rMS-RPBEl gives monoclinic ordered Mg1.75Cd0.25Rh (C2/m) (close pair) a mean density of states in a window of roughly ±0.4 eV centred on E_F of 0.398 states/eV per atom.
r2SCAN+D4 gives rhombohedral GaAlAsSb (R3m) a volume per atom of 25.6 Å³/atom.
r2SCAN+rVV10 gives the (11-20) surface of rhombohedral MgLa2MnO6 (R-3) (8.2 Å film) (remark: doubtful: the result may have an error that comes from the set-up or the analysis) a highest spin magnetic moment among all atomic sites of 2.553 μB.
hybrid DFT (HSE06) gives orthorhombic InTeS (Cmcm) a calculated band gap of 0.00 eV.
DFT-PBEsol gives a neutral Mg vacancy (site 2 of 2) in Mg2Cd3Te5 (Cm) (30-atom cell, from the pure elements) (remark: doubtful) a formation enthalpy of 3.57 eV.
DFT-PBEsol gives the (001) surface of orthorhombic Ti5Ru6Sb (Immm) (19.6 Å film) a mean density of states in a window of roughly ±0.2 eV centred on E_F of 0.524 states/eV per atom.
hybrid DFT (HSE06) gives the P_O defect (site 1 of 3) in monoclinic lanthanum fluoride molybdate (C2/m) (1 in 16) a calculated E_LUMO − E_HOMO of 1.607 eV, a net magnetic moment of the simulation cell (spin only) of 1 μB and a highest spin magnetic moment among all atomic sites of 0.350 μB.
hybrid DFT (HSE06) gives tetragonal Si5CGe4 (I-4) a calculated max. energy gap near E_F of 1.163 eV and a calculated E_LUMO − E_HOMO of 1.163 eV.
DFT (r2SCAN) gives the Sn_Mn defect in Heusler MnCo2Ge (1 in 8) a mean density of states in a window of roughly ±0.4 eV centred on E_F of 0.368 states/eV per atom, a spin polarization near the Fermi level of 51.15 %, a net magnetic moment of the simulation cell (spin only) of 37.29 μB and a highest spin magnetic moment among all atomic sites of 3.359 μB.
DD-RSH-CAM predicts that the neutral V_Ga defect (site 2 of 6) in monoclinic Ga6Al2N5P3 (Pm) (32-atom cell) has a highest spin magnetic moment among all atomic sites of 0.405 μB.
DFT-PBEsol gives TaWN (P31m) a formation energy of -0.62 eV atom⁻¹.
DFT (r2SCAN) predicts that a neutral In vacancy (site 1 of 2) in NaScIn2Cl6 (R3) (30-atom cell) has an average displacement of first-nearest-neighbor atoms away from the defect site of 0.020 angstrom and a largest displacement magnitude among host-lattice atoms of 0.702 angstrom.